Computed values

Task: estimate the PET-MAD-S 1.6+D3(BJ) (machine-learned potential) result for monoclinic F2 Mg1 P2 Sr2 Zn1 (#11) (superlattice with 2/2 periodicity).
Answer: shear modulus (Hill average) 37.55 GPa, Young's modulus (Hill average) 94.20 GPa, Poisson's ratio (Hill average) 0.254, longitudinal speed of sound in a polycrystal 5.286 km/s, transverse speed of sound in a polycrystal 3.034 km/s and elastic Debye temperature 378.9 K

Task: estimate the PET-OMat-S (machine-learned potential) result for MoWFe6 (Amm2) (1 + 1 superlattice).
Answer: elastic Debye temperature 380.8 K

Q: What does vdW-DF-cx give for monoclinic Ag1 Mg1 Sr2 (#11)?
A: The density of states within about 0.4 eV of the Fermi level is 0.767 states/eV per atom.

Q: What does DFT (PBEsol) give for monoclinic Br1 O2 Sb1 Sr1 (#11)?
A: The mean electron effective mass is 0.89 m_e.

Q: What does hybrid DFT (HSE06) give for cubic In1 Nb3 (#223)?
A: The density of states within about 0.4 eV of the Fermi level is 0.992 states/eV per atom.

Q: What does WC give for tetragonal Ba1 Se4 Sr1 Te2 (#81) (superlattice with 1/1 periodicity) (remark: doubtful: it includes the strain energy of another functional's geometry)?
A: The formation energy is -1.04 eV/atom.

Task: estimate the r2SCAN+rVV10 result for Pt2Mo-type MoNi2 (Immm).
Answer: formation energy -0.04 eV/atom

Task: estimate the hybrid DFT (HSE06) result for hexagonal Li1 O2 Ta1 (#194).
Answer: volume 9.4 Å³/atom

Q: What does MGGAC give for orthorhombic Co3 Ge2 Ru1 Si2 Y2 (#25) (superlattice with 1/1 periodicity) (remark: doubtful)?
A: The net magnetic moment is 0.07 μB/atom.

Q: What does PET-OMat-S (machine-learned potential) give for rhombohedral Pt1 Rh2 Ti4 (#166)?
A: The shear modulus (Hill average) is 27.66 GPa, the Young's modulus (Hill average) is 78.42 GPa, the elastic constant C11 is 233.6 GPa, the elastic constant C12 is 146.3 GPa, the elastic constant C13 is 116.6 GPa and the elastic constant C33 is 208.8 GPa.

Q: What does DFT (PBEsol) give for orthorhombic Ag1 Cu1 P2 Rb4 (#38) (superlattice with 2/2 periodicity)?
A: The mean electron effective mass is 0.38 m_e.

Task: estimate the DFT (PBEsol) result for Fe3CoPdPt (P2/m) (2 + 2 superlattice).
Answer: net magnetic moment 1.78 μB/atom

Q: What does DFT (r2SCAN) give for trigonal C2 Cu2 N2 S1 Se1 (#156) (superlattice with 1/1 periodicity)?
A: The theoretical band gap is 2.13 eV.

Q: What does PET-OMat-S+D3(BJ) (machine-learned potential) give for monoclinic Ge1 S1 Se1 (#12)?
A: The volume is 27.2 Å³/atom.

Q: What does rVV10 give for tetragonal Ca2 Pt1 Rh1 Si2 (#115) (superlattice with 1/1 periodicity) (remark: doubtful: it includes the strain energy of another functional's geometry)?
A: The formation energy is -0.74 eV/atom.

Q: What does PET-OMat-S (machine-learned potential) give for orthorhombic Ca1 Ce3 S2 Se2 (#25) (superlattice with 2/2 periodicity)?
A: The formation energy is -1.92 eV/atom.

Task: estimate the hybrid DFT (HSE06) result for delafossite copper aluminum dioxide (#166).
Answer: theoretical band gap 3.49 eV

Task: estimate the MACE-MPA-0 (machine-learned potential) result for rhombohedral Co2 Os3 Ru3 Sc4 (#166) (superlattice with 1/1 periodicity).
Answer: volume 16.0 Å³/atom

Q: What does MACE-MPA-0 (machine-learned potential) give for orthorhombic B2 Mn4 Ta1 Ti1 (#38) (superlattice with 1/1 periodicity)?
A: The volume is 10.9 Å³/atom.

Q: What does DFT (PBEsol) give for tetragonal Co1 Fe2 Pt3 (#123)?
A: The density of states within about 0.4 eV of the Fermi level is 0.934 states/eV per atom, the spin polarisation near the Fermi level is -43.55 % and the largest spin moment on one atom is 2.899 μB.

Q: What does DFT (r2SCAN) give for tetragonal Fe1 Mn1 P2 Ta8 (#83) (superlattice with 2/2 periodicity) (remark: doubtful: it includes the strain energy of another functional's geometry)?
A: The formation energy is -0.34 eV/atom.

Task: estimate the DFT (r2SCAN) result for tetragonal Mn1 Ni3 Pd2 Pt2 (#107) (superlattice with 1/1 periodicity).
Answer: net magnetic moment 0.96 μB/atom

Q: What does MACE-MPA-0 (machine-learned potential) give for Zn2SiGeP2Sb2 (P1) (1 + 1 superlattice)?
A: The formation energy is -0.11 eV/atom.

Q: What does PET-OMAD-S (machine-learned potential) give for trigonal Pb2 Sr1 (#164)?
A: The shear modulus (Hill average) is 11.97 GPa, the Young's modulus (Hill average) is 31.78 GPa, the elastic constant C11 is 55.75 GPa, the elastic constant C12 is 31.38 GPa, the elastic constant C13 is 15.95 GPa and the elastic constant C33 is 44.14 GPa.